cubic Ca3SbBr3 (Pm-3m, cubic); r²SCAN+D3(BJ); average electronic part of the relative permittivity 4.617; static refractive index n(0) averaged over directions 2.149; double refraction (ne − no) 0.000
tetragonal TlHBr2 (I4/mcm, tetragonal); r²SCAN; average electronic part of the relative permittivity 4.072; static refractive index n(0) averaged over directions 2.018
orthorhombic Ca3CdO4 (Cmmm, orthorhombic); PBEsol; average electronic part of the relative permittivity 4.297; static refractive index n(0) averaged over directions 2.073
rhombohedral KSbTe2 (R3m, rhombohedral); PBEsol (remark: doubtful); average electronic part of the relative permittivity 13.65; isotropic average of the lattice thermal conductivity tensor at room temperature 1.533 W/m-K; 300 K lattice thermal conductivity (LTC) transverse to the c axis 1.758 W/m-K; lattice thermal conductivity κL along c at room temperature 1.083 W/m-K; mean κ_lat of the monoisotopic crystal at room temperature 1.544 W/m-K; static refractive index n(0) averaged over directions 3.695
Mg2ZrO4 (C2/m); r²SCAN; average electronic part of the relative permittivity 3.290; static refractive index n(0) averaged over directions 1.814
enargite-type Cu3PS4, biaxially strained by +1.6% in the (001) plane, cell otherwise fixed; r²SCAN (remark: doubtful); average electronic part of the relative permittivity 8.623; static refractive index n(0) averaged over directions 2.936
CaInAlTe4 (P4/nbm); PBEsol (remark: doubtful); average electronic part of the relative permittivity 10.72; static refractive index n(0) averaged over directions 3.275
monoclinic MgBiS2Br (C2/m, monoclinic); r²SCAN; average electronic part of the relative permittivity 6.339; static refractive index n(0) averaged over directions 2.518
Mg3CdTe3S (R3m); PBEsol; average electronic part of the relative permittivity 5.997; static refractive index n(0) averaged over directions 2.449; double refraction (ne − no) -0.051
monoclinic Y2O3; r²SCAN; average electronic part of the relative permittivity 4.035; static refractive index n(0) averaged over directions 2.009 [experiment: refractive index = 1.97 (B, at 589 nm); Y2O3 (Ia-3): electronic permittivity = 3.7 (square of refractive index)]
tetragonal AgCuScAlS4 (I-4, tetragonal); r²SCAN; average electronic part of the relative permittivity 6.362; static refractive index n(0) averaged over directions 2.522
NaICl2 (P63/mmc); r²SCAN+D4; average electronic part of the relative permittivity 3.102; static refractive index n(0) averaged over directions 1.761
trigonal Sr3As2 (P-3m1, trigonal); PBEsol (remark: doubtful); average electronic part of the relative permittivity 8.858; isotropic average of the lattice thermal conductivity tensor at room temperature 1.771 W/m-K; 300 K lattice thermal conductivity (LTC) transverse to the c axis 1.765 W/m-K; lattice thermal conductivity κL along c at room temperature 1.785 W/m-K; mean κ_lat of the monoisotopic crystal at room temperature 1.772 W/m-K; static refractive index n(0) averaged over directions 2.976
tetragonal Cd2PbZnSe4 (I-42m, tetragonal); PBEsol; average electronic part of the relative permittivity 7.868; static refractive index n(0) averaged over directions 2.805
triclinic Ba4Sn2SeS7 (P1, triclinic); r²SCAN; average electronic part of the relative permittivity 4.610; static refractive index n(0) averaged over directions 2.147
tetragonal AlInO2 (I4mm, tetragonal), uniaxial ε_[110] = +2%, ε⊥ = 0; LDA; average electronic part of the relative permittivity 4.846; static refractive index n(0) averaged over directions 2.201
orthorhombic Li3BrCl2 (Imm2, orthorhombic); r²SCAN; average electronic part of the relative permittivity 2.494; static refractive index n(0) averaged over directions 1.579
tetragonal LiNaAlGaS4 (I-4, tetragonal); PBEsol; average electronic part of the relative permittivity 4.538; static refractive index n(0) averaged over directions 2.130; double refraction (ne − no) 0.024
B-Ta2O5 (C2/c, monoclinic), under 3 GPa pressure; SOGGA; average electronic part of the relative permittivity 5.759; static refractive index n(0) averaged over directions 2.400 [experiment: Ta2O5 (phase not stated) at ambient pressure: electronic permittivity = 4.84 (from refractive index squared), refractive index = 2.28 (at 400 nm)]
orthorhombic MgGeAsP (I2_12_12_1, orthorhombic); r²SCAN; average electronic part of the relative permittivity 9.144; static refractive index n(0) averaged over directions 3.024
rhombohedral Ba2AuN (R-3m, rhombohedral); HLE16; average electronic part of the relative permittivity 6.926; static refractive index n(0) averaged over directions 2.632
monoclinic Rb2ZnCdOSe2 (Cm, monoclinic); PBEsol; average electronic part of the relative permittivity 5.055; static refractive index n(0) averaged over directions 2.248
hexagonal BaSr5O6 (P-62m, hexagonal); r²SCAN+D3(BJ); average electronic part of the relative permittivity 3.746; static refractive index n(0) averaged over directions 1.935; double refraction (ne − no) 0.035
CsMg4As3 (P4/mmm); PBEsol+D3(BJ) (remark: doubtful); average electronic part of the relative permittivity 7.919; static refractive index n(0) averaged over directions 2.814